{"formula": "Ga2SiS", "sg": "I-42d", "case": "-1% uniaxial strain along [100]", "xc": "HSE06", "volume [Å³/atom]": 21.6}
{"formula": "TiAg3Te4", "sg": "P-43m", "xc": "mBEEF", "volume [Å³/atom]": 33.4}